gas-phase protolysis Ir(acac)(CO)2 + (CH3)2NNH2 → Ir(CH3N(CH3)NH)(CO)2 + Hacac, Hacac: acetylacetone (enol), acac: acetylacetonate | ωB97X-D3(BJ) | reacting Ir-O bond length in reactant 1 2.04 Å | Mayer bond order (MBO) of the reactive Ir–O bond in the first reactant 0.94 | Hirshfeld charge q_Ir in reactant 1 0.09 e | R_H–N (reacting bond in reactant 2) 1.01 Å | Mayer bond order (MBO) of the reactive H–N bond in the second reactant 0.99
gas-phase ligand exchange Ir(acac)(cod) + Al(CH3)3 → Ir(CH3)(cod) + Al(acac)(CH3)2, acac: acetylacetonate, cod: 1,5-cyclooctadiene | ωB97X-D3(BJ) | reacting Ir-O bond length in reactant 1 2.06 Å | Mayer bond order (MBO) of the reactive Ir–O bond in the first reactant 0.87 | Hirshfeld charge q_Ir in reactant 1 0.20 e | R_Al–C (reacting bond in reactant 2) 1.96 Å | Mayer bond order (MBO) of the reactive Al–C bond in the second reactant 1.05 | Hirshfeld atomic charge q(Al) in the second reactant 0.59 e
intermediate of the gas-phase ligand exchange Ir(acac)(cod) + SiH(CH3)3 → IrH(cod) + Si(CH3)3(OC(CH3)(CHC(CH3)(O))), singlet, whose only reacting bonds are the old Ir-O and the new Ir-H; acac: acetylacetonate, cod: 1,5-cyclooctadiene | ωB97X-D3(BJ) | Ir-O bond length (bond that breaks during the reaction) 2.07 Å | Mayer bond order of the reaction's scissile Ir–O bond 0.82 | Si-H bond length (bond that breaks during the reaction) 2.64 Å | Mayer bond order of the reaction's scissile Si–H bond 0.07 | Ir-H internuclear distance for the bond formed in going from reactants to products 1.57 Å | Mayer bond index of the Ir-H bond that the reaction creates 0.87
transition state of the gas-phase ligand exchange Ir(hfac)(CO)2 + AlCl3 → IrCl(CO)2 + Al(hfac)Cl2, singlet path, step 1 of 2; hfac: hexafluoroacetylacetonate | ωB97X-D3(BJ) | Ir-O bond length (bond that breaks during the reaction) 2.10 Å | Mayer bond order of the reaction's scissile Ir–O bond 0.46 | Al-Cl bond length (bond that breaks during the reaction) 2.16 Å | Mayer bond order of the reaction's scissile Al–Cl bond 0.94 | Ir-Cl internuclear distance for the bond formed in going from reactants to products 2.69 Å | Mayer bond index of the Ir-Cl bond that the reaction creates 0.26